- amorphous In-Ga-Zn oxide (In:Ga:Zn = 2:3:1), O atom (bonded to 3 In and 1 Zn; 2.87 Å from the defect) at interstitial H (charge -1; as a hydroxyl; nearest metals In at 2.6 Å, In at 2.7 Å, In at 2.7 Å, In at 2.8 Å and In at 2.9 Å): r2SCAN (remark: such values missed their lab check; a learned potential made the glass; it may ionize in a larger cell; metals trap two of the electrons, and in HSE06 such forms are almost never as stable as charge +1; includes a lasting rearrangement of the glass) ¹⁷O QCC (C_Q) -1.29 MHz, quadrupole asymmetry parameter η 0.89
- layered hexagonal (held flat) Zn0.67Mg0.33O with Sc on 4.17% of the cation sites and compensating vacancies on 2.08% of the cation sites, stress-free, one quasi-random Zn29Mg16Sc2O48 cell: r2SCAN+rVV10 ECN of Zn 4.6, average bond distance of Zn to its bonded neighbors 2.037 angstrom, ECN of Mg 4.8, average bond distance of Mg to its bonded neighbors 2.026 angstrom, ECN of Sc 4.7, average bond distance of Sc to its bonded neighbors 2.042 angstrom
- bare (-111) surface of monoclinic ZrO2, N atom (bonded to N) of intact adsorbed N2O, θ = 0.75 nm⁻²: r2SCAN on r2SCAN+rVV10 geometries (remark: less sure, as electrons probably drifted into a level that the hole pulls down) q_Bader(N) with the core hole (hole charge included) -0.20 e, core-hole-induced increase in the adsorbate's Bader electron count (overestimates CT) 0.35
- bare Co(0001) surface, surface Co atom (bonded to H and 9 Co, and to C of the adsorbate; 0.1 Å above the adsorbate-free surface's top heavy atom) beside intact adsorbed AlEt3, θ = 1.19 nm⁻²: r2SCAN on r2SCAN+rVV10 geometries (remark: partly dissociated, with a bond stretched by over 18%; at best metastable, as a reacted form is lower) ground-state QTAIM charge of Co 0.07 e, q_Bader(Co) with the core hole (hole charge included) -0.04 e, local spin moment ms(Co) in the ground state 1.80 Bohr magnetons, local spin moment of Co in the presence of the core hole 0.50 Bohr magnetons
- β-Si3N4(0001) surface with 6.0 NH2/nm² and 6.0 NH/nm², reaction N-H* + PO(OMe)3 → N-PO(OMe)2* + MeOH (first ligand exchange), lateral cell size 1.50 nm²: HSE06-D3(BJ)//r2SCAN+rVV10 with a ωB97M-V cluster correction (remark: r2SCAN+rVV10 missed its lab check on barriers) intrinsic activation energy (adsorbed state to transition state) 1.82 eV, transition state energy ETS referenced to the non-interacting reactants 1.13 eV, reverse activation energy relative to the adsorbed products 1.86 eV, overall barrier Eb (biggest climb from any state to a downstream state, up to and including desorption) 1.82 eV
- aqueous conversion of [Ge(H2PO4)2(OH)3]⁻ (trigonal bipyramidal, singlet, ligand bound by 2 phosphoryl O, protonated at phosphoryl O ×4) to [Ge(HPO4)(H2PO4)(OH)2]⁻ (tetrahedral, singlet, ligand bound by 2 phosphoryl O, protonated at phosphoryl O ×3), balanced by liquid water; ligand, in any protonation state: phosphate: ωB97M-V/SMD//B3LYP-D4 with no outer waters (remark: not checked against measurements) standard Gibbs free energy change at 25 °C -6.4 kJ/mol
- fluorinated β-Ga2O3(010), with 2.9 terminal F and 8.7 bridging F per nm², Cl atom (bonded to 2 Ga of the surface) of reacted SiMe3Cl (split into C3H9Si (on F) and Cl (on Ga)), coverage 0.73 per nm²: PBEsol ΔSCF on r2SCAN+rVV10 geometries (remark: not checked against measurements; the surface is metastable, as it has a lower form; other products may be lower) Cl 2p3/2 binding energy shift relative to Cl bonded to Si in gas-phase trimethylchlorosilane 1.24 eV
- bare (111) slab of bixbyite-phase Y2O3, surface Y atom (bonded to 5 O, and to C of the adsorbate; 0.9 Å below the adsorbate-free surface's top heavy atom) beside reacted SiMe3Cl (split into C3H9Si (on O and Y) and Cl (on Y)), θ = 0.52 nm⁻²: r2SCAN+rVV10 (remark: other products may be lower) min. Y-O bond distance 2.15 angstrom, maximum bond distance r_max(Y–O) 2.42 angstrom, length of the Y-C bond to the adsorbed species 2.99 angstrom
- SiHI2 on Si-terminated NbSi2(10-12) with a preadsorbed CH3O density of 7.8 × 10¹⁴ cm⁻², lateral cell area: 1.53 nm²: r2SCAN+rVV10//rev-vdW-DF2 (remark: the same calculation in rev-vdW-DF2 missed its lab check on clean surfaces; the surface itself rearranges; includes a transfer of charge that depends on the cell, and is probably overstated; an adsorbed state may be short-lived; it binds differently on the clean surface) change in adsorption energy relative to the clean surface (positive = weaker binding) 1.53 eV
- the second transition state in the aqueous cleavage of the Ge-O bond of Ge(OH)3-OGe(OH)3 (a cluster model of GeO2) by F⁻, 6 further explicit waters, etchant at 1 mol/L, associative path; at this point: Ge-O breaks: B3LYP-D4/C-PCM Ge-O bond distance (bond to the leaving group) 2.716 angstrom, imag. freq. (abs. value) 83 1/cm
- Pt in place of one N atom 2.1 Å below the TiN(100) surface: BEEF-vdW on rescaled rev-vdW-DF2 geometries (remark: the same calculation in rev-vdW-DF2 missed its lab check on pure metals) energy to substitute Pt for N, with Pt from Pt(s) and N released as gaseous NH3 minus 3/2 H2 5.75 eV, energy of the impurity at this site relative to the same kind of site 4.3 Å deep (negative means more stable here) -0.34 eV
- AlN (space group P63mc), Be on Al's site at the threading screw (c-type) dislocation, Burgers vector [0001], line along [0001], lowest core structure found, one defect per 10.0 Å of line: r2SCAN (remark: this method missed its lab check in Si) defect–dislocation interaction energy, attraction counted as positive, Fermi energy 1.18 eV above the valence band edge 4.04 eV, defect–dislocation interaction energy, attraction counted as positive, Fermi energy 3.33 eV above the valence band edge 2.18 eV
- IrSi (space group Pnma), Ru on the Si site: PBEsol on r2SCAN geometries (remark: not checked against measurements) solution energy of Ru relative to bulk Ru and bulk Si 3.79 eV
- ZnTe (space group F-43m), In on Zn's site, charge +1, no free-carrier scattering, 1e20 defects/cm³: r2SCAN + T-matrix and Boltzmann transport (remark: this method missed its lab check on dopants that give free carriers; the defect's scattering is probably a little low; the change in the bonds probably reaches beyond the atoms calculated) lattice contribution to the thermal conductivity at 200 K 24.1 W m-1 K-1, lattice contribution to the thermal conductivity at 400 K 11.6 W m-1 K-1, lattice contribution to the thermal conductivity at 600 K 7.20 W m-1 K-1
- bare tetragonal W2N(001), of the β-Mo2N type, ordered monolayer of the amine C6H7N (R-NH2 → RNH2*, R = phenyl), 3.64 molecules per nm², 2 per cell: rev-vdW-DF2 (remark: a ring has leant over, and binds through its carbons) average number of bonds to the surface 4.5 per molecule, mean d(C_mol–W_surf) 2.37 angstrom, mean d(N_mol–W_surf) 2.33 angstrom
- 4-layer GaSe with AbbA BccB CaaC BccB stacking, site order: bottom to top, uppercase = anion: LDA (remark: not checked against measurements) average electrostatic potential at the atoms of layer 2 relative to those of layer 1 (layers numbered from the bottom) -21.3 mV, average electrostatic potential at the atoms of layer 3 relative to those of layer 2 (layers numbered from the bottom) -32.1 mV, average electrostatic potential at the atoms of layer 4 relative to those of layer 3 (layers numbered from the bottom) 23.3 mV